With DFT (LDA), we obtain for Ba2Zn2AsSbF2 in P4mm a volume per atom of 21.2 Å³ per atom.
With DFT-PBEsol, we obtain for MgSnP2 in I-42d (+3.6% uniaxial strain along [110], other dimensions held) (remark: doubtful) an orientationally averaged electronic relative permittivity εr,∞ of 9.705 and a directionally averaged long-wavelength refractive index of 3.115.